Calculated properties

crystal	space group	system	method	remark	result
Pd2Sc2O7	Fd-3m, #227	-	r²SCAN	-	rms displacement along one axis at 298 K (Pd) 0.046 Å; rms displacement along one axis at 298 K (Sc) 0.072 Å; rms displacement along one axis at 298 K (O) 0.068 Å
MgAu2F8	P2_1/c, #14	holes	r²SCAN with spin–orbit coupling	The holes are so heavy that they may hop rather than move in bands, which the calculation assumes	Seebeck coefficient at 300 K (doping 1e+18 per cm³) 811 μV/K; Seebeck coefficient at 300 K (doping 1e+19 per cm³) 612 μV/K; Seebeck coefficient at 300 K (doping 1e+20 per cm³) 414 μV/K; Seebeck coefficient at 300 K (doping 1e+21 per cm³) 216 μV/K
CaPdP2O7	Imma, #74	-	r²SCAN	-	electronic permittivity 3.35; ionic permittivity 6.50; refractive index 1.83; birefringence 0.083; reflectance below the gap 0.086; electronic polarisability 14.5 Å³ per formula unit
distorted infinite-layer CaFeO2	-	-	r²SCAN+U and HSE06	-	electronic permittivity 4.43; ionic permittivity 8.12; refractive index 2.10; birefringence 0.081; reflectance below the gap 0.127; electronic polarisability 6.53 Å³ per formula unit